DFT results

[HSE06 on r2SCAN geometries] a-InGaZnO4 at a low density of 4.75 g/cm³, In atom (bonded to 4 O; 3.59 Å from the defect) at an O vacancy holding one H (charge +1; as H on metal; the missing O was bonded to 2 In and 1 Ga; nearest metals Ga at 1.7 Å, In at 2.1 Å, Zn at 3.3 Å, In at 3.4 Å and In at 3.6 Å) (remark: such values missed their lab check, which had only other elements; a learned potential made the glass; includes a lasting rearrangement of the glass): quadrupole coupling C_Q of ¹¹⁵In = -207 MHz
[r2SCAN meta-GGA] amorphous InZnO_x (In/Zn = 1/2), In atom (bonded to 6 O; 3.63 Å from the defect) at interstitial H (charge -1; as H on metal; nearest metals Zn at 1.7 Å, Zn at 1.7 Å, Zn at 1.8 Å, Zn at 2.8 Å and In at 3.2 Å) (remark: such values missed their lab check, which had only other elements; a learned potential made the glass; it may ionize in a larger cell; usually not the lowest form at this charge): quadrupole coupling C_Q of ¹¹⁵In = 304 MHz, field-gradient asymmetry η = 0.33
[HSE06 on r2SCAN geometries] amorphous indium gallium zinc oxide with an atomic ratio of In:Ga:Zn = 10:1:1, In atom (with a share of the trapped electrons; neighbours O at 2.11, 2.23, 2.25 and 2.27 Å; nearest metal In at 2.83 Å; 3.62 Å from the defect) at interstitial H (charge -1; as a hydroxyl; nearest metals Ga at 2.4 Å, In at 2.8 Å, In at 3.0 Å, In at 3.1 Å and In at 3.1 Å) (remark: such values missed their lab check, which had only other elements; a learned potential made the glass; metals trap two of the electrons, and in HSE06 such forms are almost never as stable as charge +1; includes a lasting rearrangement of the glass; the sign means little, as η is near 1): quadrupole coupling C_Q of ¹¹⁵In = 174 MHz, field-gradient asymmetry η = 0.95
[LAK on r2SCAN geometries] amorphous indium gallium zinc oxide with an atomic ratio of In:Ga:Zn = 5:1:3, In atom (bonded to 4 O; 3.60 Å from the defect) at an O vacancy (charge 0; the missing O was bonded to 1 Ga and 2 Zn; nearest metals Ga at 1.6 Å, Zn at 1.7 Å, Zn at 1.7 Å, Zn at 3.0 Å and Zn at 3.2 Å) (remark: such values missed their lab check, which had only other elements; a learned potential made the glass): quadrupole coupling C_Q of ¹¹⁵In = -287 MHz
[r2SCAN meta-GGA] amorphous indium gallium zinc oxide with an atomic ratio of In:Ga:Zn = 2:1:2, In atom (neighbours O at 2.10, 2.13, 2.18, 2.34 and 2.46 Å; H at 1.92 Å; nearest metal In at 3.07 Å; 1.92 Å from the defect) at an O vacancy holding two H (charge +2; as one H on metal and a hydroxyl; the missing O was bonded to 2 In and 2 Zn; nearest metals In at 2.2 Å, In at 2.6 Å, Zn at 2.7 Å, Zn at 3.0 Å and In at 3.8 Å) (remark: such values missed their lab check, which had only other elements; a learned potential made the glass; the structure isn't a minimum in HSE06): quadrupole coupling C_Q of ¹¹⁵In = -215 MHz, field-gradient asymmetry η = 0.53
[r2SCAN meta-GGA] amorphous In-Ga-Zn oxide (In:Ga:Zn = 4:2:3), In atom (bonded to 5 O at 2.08 to 2.21 Å), defect-free, quenched sample 5 (remark: such values missed their lab check, which had only other elements; a learned potential made the glass): quadrupole coupling C_Q of ¹¹⁵In = -204 MHz, field-gradient asymmetry η = 0.76
[r2SCAN meta-GGA] amorphous indium gallium zinc oxide with an atomic ratio of In:Ga:Zn = 2:1:1, In atom (bonded to 5 O and 1 H; to 6 O without the defect; 2.14 Å from the defect) at an O vacancy holding one H (charge -1; as H on metal; the missing O was bonded to 1 In, 1 Ga and 1 Zn; nearest metals Zn at 1.9 Å, In at 2.2 Å, Ga at 2.4 Å, Ga at 3.0 Å and Ga at 3.4 Å) (remark: such values missed their lab check, which had only other elements; a learned potential made the glass; metals trap two of the electrons, and in HSE06 such forms are almost never as stable as charge +1; includes a lasting rearrangement of the glass): quadrupole coupling C_Q of ¹¹⁵In = -249 MHz, field-gradient asymmetry η = 0.60
[r2SCAN meta-GGA] amorphous In2O3 (a-In2O3), In atom (bonded to 5 O at 2.08 to 2.24 Å), defect-free, quenched sample 2 (remark: such values missed their lab check, which had only other elements; a learned potential made the glass): quadrupole coupling C_Q of ¹¹⁵In = 367 MHz, field-gradient asymmetry η = 0.28